First-principles data

Q: What does r2SCAN+SOC give for CuIn5 intermetallic [P4/mmm] (remark: doubtful: it includes the strain energy of another functional's geometry)?
A: The energy of formation is 0.1 eV per atom.

Q: What does PBEsol give for OSe4Y5 [I4/m]?
A: The energy of formation is -2.0 eV per atom.

Task: estimate the r2SCAN+D3(BJ) result for BiCsKLaSe4 [P2/m] (remark: doubtful: it includes the strain energy of another functional's geometry).
Answer: energy of formation -1.5 eV per atom

Q: What does r2SCAN give for La4Fe4AlGa [C2] (remark: doubtful)?
A: The energy of formation is 0.0 eV per atom.

Task: estimate the PBEsol result for mu-Co6Nb7.
Answer: energy of formation -0.2 eV per atom

Task: estimate the PBEsol result for BiGeNa [P6_3mc].
Answer: energy of formation -0.1 eV per atom

Q: What does r2SCAN give for As2In3Sb [Imm2]?
A: The energy of formation is -0.3 eV per atom.

Q: What does rev-vdW-DF2 give for Cl2GeO2Sn [P4mm]?
A: The energy of formation is -1.1 eV per atom.